Simulation summary

SevenNet-l3i5 (machine-learned potential) run on TaMoC2 (space group P-3m1) finished: elastic constant C44 = 121.8 GPa, Poisson's ratio (Hill average) = 0.298, longitudinal speed of sound in a polycrystal = 6.223 km/s, transverse speed of sound in a polycrystal = 3.339 km/s, elastic Debye temperature = 493.9 K
PET-OMat-S (machine-learned potential) run on TiNb₅CN₅ (space group #99) finished: elastic constant C44 = 48.56 GPa
MACE-MPA-0 (machine-learned potential) run on Mn2SeTe (space group P3m1) (remark: not the ground state) finished: elastic constant C44 = 11.16 GPa
PET-OMAD-S (machine-learned potential) run on TaVMoP₃ (space group #174) finished: elastic constant C44 = 190.8 GPa, Poisson's ratio (Hill average) = 0.245, longitudinal speed of sound in a polycrystal = 6.603 km/s, transverse speed of sound in a polycrystal = 3.839 km/s, elastic Debye temperature = 524.5 K
PET-OMAD-S (machine-learned potential) run on Y₂Sc₂AlN₅ (space group #139) finished: elastic constant C44 = 127.6 GPa, Poisson's ratio (Hill average) = 0.193, longitudinal speed of sound in a polycrystal = 8.476 km/s, transverse speed of sound in a polycrystal = 5.226 km/s, elastic Debye temperature = 747.7 K
PET-OMat-S (machine-learned potential) run on Hf₂ZrGe₂O₁₀ (space group #160) finished: elastic constant C44 = 178.7 GPa, Poisson's ratio (Hill average) = 0.360, longitudinal speed of sound in a polycrystal = 6.314 km/s, transverse speed of sound in a polycrystal = 2.954 km/s, elastic Debye temperature = 453.8 K
LDA run on simple cubic Sn finished: elastic constant C44 = 6.74 GPa
MACE-MPA-0 (machine-learned potential) run on TaNbSi₂ (space group #166) finished: elastic constant C44 = 159.7 GPa, Poisson's ratio (Hill average) = 0.181, longitudinal speed of sound in a polycrystal = 5.357 km/s, transverse speed of sound in a polycrystal = 3.344 km/s, elastic Debye temperature = 431.2 K
PET-OMat-S (machine-learned potential) run on MnFeNi₆ (space group #123) finished: elastic constant C44 = 134.3 GPa, Poisson's ratio (Hill average) = 0.269, longitudinal speed of sound in a polycrystal = 5.846 km/s, transverse speed of sound in a polycrystal = 3.289 km/s, elastic Debye temperature = 487.6 K
GGA-PBE run on Pd3Pt (space group Pm-3m), on the lattice of Fe3Pt finished: elastic constant C44 = 158.8 GPa, Poisson's ratio (Hill average) = 0.382, longitudinal speed of sound in a polycrystal = 5.893 km/s, transverse speed of sound in a polycrystal = 2.572 km/s, elastic Debye temperature = 367.5 K
SevenNet-0 (machine-learned potential) run on AlB2-type TiB₂ (space group #191) finished: elastic constant C44 = 151.0 GPa, Poisson's ratio (Hill average) = 0.272, longitudinal speed of sound in a polycrystal = 9.928 km/s, transverse speed of sound in a polycrystal = 5.557 km/s, elastic Debye temperature = 899.2 K [experimental value: C44 = 260 GPa (single crystal, dynamic resonance), Poisson's ratio = 0.11 (ceramic, hot pressed), longitudinal speed of sound = 11000 m/s, or 11 km/s (ceramic, hot-pressed armor-grade), transverse speed of sound = 7450 m/s, or 7.45 km/s (ceramic, ultrasonic), Debye temperature = 1010 K]
PET-MAD-S 1.6 (machine-learned potential) run on InGaBi₂ (space group #166) finished: elastic constant C44 = 29.07 GPa, Poisson's ratio (Hill average) = 0.341, longitudinal speed of sound in a polycrystal = 2.754 km/s, transverse speed of sound in a polycrystal = 1.354 km/s, elastic Debye temperature = 148.4 K
PET-OMat-S (machine-learned potential) run on Li2BiSbS6 (space group R-3) finished: elastic constant C44 = 10.20 GPa
GFN1-xTB (tight binding) run on Ga₆AlP₄As₃ (space group #160) finished: elastic constant C44 = 31.22 GPa
PET-MAD-S 1.6+D3(BJ) (machine-learned potential) run on In₃GaTeSe₃ (space group #156) finished: elastic constant C44 = 8.73 GPa
LDA run on BaHF (space group #216) finished: elastic constant C44 = 27.71 GPa, Poisson's ratio (Hill average) = 0.293, longitudinal speed of sound in a polycrystal = 4.286 km/s, transverse speed of sound in a polycrystal = 2.321 km/s, elastic Debye temperature = 289.3 K